According to HISS, a Ti atom occupying a Hf lattice site in orthorhombic HfBiCuS4 (space group Imma) (1 in 4) has a calculated widest gap near the Fermi level of 1.204 eV and a calculated gap between filled and empty levels of 1.204 eV.
According to DFT-r2SCAN, a (001) thin film of Rh2B (about 8 Å thick, with Ru for the outermost Rh) has a density of states within about 0.2 eV of the Fermi level of 1.115 states/eV per atom.
At the DFT-r2SCAN level, a neutral Ir-site vacancy in hexagonal IrHfGe (space group P63mc) (36-atom cell, from the pure elements) shows a defect formation energy of 1.8 eV.
At the DFT-HSE06 level, the tetragonal CuFe2Zr3 (110) surface (space group P4/mmm) (6.6 Å film) shows a work function of 3.9 eV.
According to DFT (LDA), tetragonal Zn3Cu2Ni (space group P4/mmm) has a density of states within about 0.2 eV of the Fermi level of 0.360 states/eV per atom.
According to DFT-HSE06, tetragonal ZrGeO4 (space group I41/amd) has a shear modulus (Hill average) of 91.88 GPa, a Young's modulus (Hill average) of 241.2 GPa, an elastic constant C11 of 375.4 GPa, an elastic constant C12 of 81.56 GPa, an elastic constant C13 of 148.1 GPa and an elastic constant C33 of 450.6 GPa.
According to r²SCAN+rVV10, a neutral N vacancy (5-fold site) in Ba2VN3 (space group Cmcm) (36-atom cell, from the pure elements) has a defect formation energy of 2.8 eV.
At the PBEsol+D3(BJ) level, the trigonal ZnCd3S2Te2 (11-20) surface (space group P3m1) (6.4 Å film) (remark: doubtful: it includes the strain energy of another functional's geometry) shows a surface energy of 0.6 J/m².
According to rVV10, the (11-20) surface of CaAuSb (space group P63mc) (4.6 Å film) has a calculated smallest direct gap of 0.280 eV.
At the PET-OMAD-S (machine-learned potential) level, MgHg2SSe2 (space group Cmc21) shows a bulk modulus of 51 GPa.
According to HISS, monoclinic Nb2Sn2PtS10 (space group Cm) has a calculated band gap of 0.5 eV.
At the DFT-r2SCAN level, the (10-11) surface of NaMnCl3 (space group R-3) (16.2 Å film) shows a calculated band gap of 3.2 eV.
According to rVV10, a two-dimensional crystal of rhombohedral PtMn3S8 (space group R-3m) (1 layer) has a largest spin moment on one atom of 2.884 μB.
According to DFT-HSE06, a neutral Ti-site vacancy (site 2 of 2) in orthorhombic Al2InNiIr2Ti3 (space group Amm2) (27-atom cell) has a density of states within about 0.4 eV of the Fermi level of 0.443 states/eV per atom.
At the PET-OMAD-S (machine-learned potential) level, monoclinic Zn2Sn2PBiSb2 (space group C2) shows a bulk modulus of 48 GPa.
At the SevenNet-l3i5 (machine-learned potential) level, Mn2TiS4 (space group C2/m) (remark: without LO-TO splitting) shows a top optical phonon of 339 cm⁻¹.